Computed values

## TiSi<sub>2</sub> (Fddd, orthorhombic), N atoms randomly occupying interstitial sites, 11.9 for every 100 atomic sites of the perfect crystal
GGA-PBEsol results
remark: a cell changed shape, which a film might not allow
ρ<sub>calc</sub>: 4.08 g/cm³
volume dilatation referred to a perfect lattice of as many sites (uncertain by no less than 0.5 percentage points): 7.4 %

## HfO<sub>2</sub>:Ba (3.12 cat%) in the monoclinic P21/c phase with compensating V_O on 1.56% of sites, in-plane lattice fixed to the polar phase's (111) plane at +1% biaxial strain, most stable orientation of this phase, one Hf<sub>31</sub>BaO<sub>63</sub> special quasirandom structure
r²SCAN+rVV10 results
mass density ρ: 10.495 g/cm³
effective IR-active phonon frequency: 335 cm^-1

## ZrO<sub>2</sub>:C (Pca2₁, C on 6.25% of cation sites), stress-free, Zr<sub>30</sub>C<sub>2</sub>O<sub>64</sub> SQS supercell, one configuration
r²SCAN+rVV10 results
mass density ρ: 5.790 g/cm³
effective IR-active phonon frequency: 313 cm^-1

## Hf<sub>0.5</sub>Zr<sub>0.5</sub>O<sub>2</sub>:Ti (Pca2₁, Ti on 18.8% of cation sites), stress-free, Hf<sub>13</sub>Zr<sub>13</sub>Ti<sub>6</sub>O<sub>64</sub> SQS supercell, one configuration
r²SCAN+rVV10 results
mass density ρ: 7.639 g/cm³
effective IR-active phonon frequency: 277 cm^-1

## TiN (Fm-3m, cubic), random distribution of titanium vacancies, Ti-site fraction 6%, overall site fraction 2.9/100
GGA-PBEsol results
ρ<sub>calc</sub>: 5.31 g/cm³
volume dilatation referred to a perfect lattice of as many sites (uncertain by no less than 0.5 percentage points): -0.9 %

## wurtzite Al0.75Sc0.25N with Hf on 8.33% of the cation sites and C on 8.33% of the anion sites, stress-free, one quasi-random Al32Sc12Hf4C4N44 cell
r²SCAN+rVV10 results
mass density ρ: 4.141 g/cm³
effective polar phonon frequency (⊥ c): 610 cm^-1
effective polar optical phonon frequency parallel to the c axis: 454 cm^-1

## (Ca, Ta)-codoped w-AlN with Ca on 16.7% and Ta on 8.33% of cation sites, stress-free, Al<sub>36</sub>Ca<sub>8</sub>Ta<sub>4</sub>N<sub>48</sub> SQS supercell, one configuration
r²SCAN+rVV10 results
mass density ρ: 3.992 g/cm³
effective polar phonon frequency (⊥ c): 580 cm^-1
effective polar optical phonon frequency parallel to the c axis: 525 cm^-1

## Hf<sub>0.5</sub>Zr<sub>0.5</sub>O<sub>2</sub>:Si (Pca2₁, Si on 6.25% of cation sites), stress-free, Hf<sub>15</sub>Zr<sub>15</sub>Si<sub>2</sub>O<sub>64</sub> SQS supercell, one configuration
r²SCAN+rVV10 results
mass density ρ: 7.935 g/cm³
effective IR-active phonon frequency: 292 cm^-1

## wurtzite GaN with Mg on 8.33% of the cation sites and Zr on 8.33% of the cation sites, stress-free, one quasi-random Ga40Mg4Zr4N48 cell
r²SCAN+rVV10 results
mass density ρ: 5.779 g/cm³
effective polar phonon frequency (⊥ c): 541 cm^-1
effective polar optical phonon frequency parallel to the c axis: 480 cm^-1

## Ru<sub>2</sub>Al<sub>3</sub> (I4/mmm, tetragonal), Al randomly substituted for Ru, Ru-site fraction 8%, overall site fraction 3.0/100
GGA-PBEsol results
ρ<sub>calc</sub>: 6.63 g/cm³
volume dilatation referred to a perfect lattice of as many sites (uncertain by no less than 0.5 percentage points): 1.0 %

## ZrO<sub>2</sub> in the polar orthorhombic Pca2₁ phase with Al on 6.25% of the cation sublattice, layered by filling adjacent cation planes ⊥ b in turn, and charge-compensating vacancies on 1.56% of O sites, fully relaxed Zr<sub>30</sub>Al<sub>2</sub>O<sub>63</sub> supercell
r²SCAN+rVV10 results
mass density ρ: 5.832 g/cm³
effective IR-active phonon frequency: 288 cm^-1

## Hf<sub>0.5</sub>Zr<sub>0.5</sub>O<sub>2</sub>:Ca (Pca2₁, 3.12% cation-site substitution, 1.56% of O sites vacant for charge balance), (001) film, -2% biaxial strain, one Zr<sub>16</sub>Hf<sub>15</sub>CaO<sub>63</sub> SQS
r²SCAN+rVV10 results
mass density ρ: 8.206 g/cm³
effective IR-active phonon frequency: 321 cm^-1

## polar orthorhombic (Pca21) HfO2 with Si on 6.25% of the cation sites, (001) film at +1% biaxial strain, one quasi-random Hf30Si2O64 cell
r²SCAN+rVV10 results
remark: the polar phase is strongly distorted
mass density ρ: 9.971 g/cm³
effective IR-active phonon frequency: 284 cm^-1

## (Mg, Ti)-codoped w-AlN with Mg on 12.5% and Ti on 12.5% of cation sites, stress-free, Al<sub>36</sub>Mg<sub>6</sub>Ti<sub>6</sub>N<sub>48</sub> SQS supercell, one configuration
r²SCAN+rVV10 results
mass density ρ: 3.314 g/cm³
effective polar phonon frequency (⊥ c): 636 cm^-1
effective polar optical phonon frequency parallel to the c axis: 554 cm^-1

## HfO<sub>2</sub>:Al (6.25 cat%) in the monoclinic P21/c phase with compensating V_O on 1.56% of sites, in-plane lattice fixed to the polar phase's (111) plane at -2% biaxial strain, most stable orientation of this phase, one Hf<sub>30</sub>Al<sub>2</sub>O<sub>63</sub> special quasirandom structure
r²SCAN+rVV10 results
remark: the monoclinic phase is strongly distorted
mass density ρ: 9.852 g/cm³
effective IR-active phonon frequency: 311 cm^-1

## glassy CaMgSi<sub>2</sub>O<sub>6</sub>
r²SCAN+rVV10 results
remark: a learned potential made the glass
material density: 2.88 g/cm³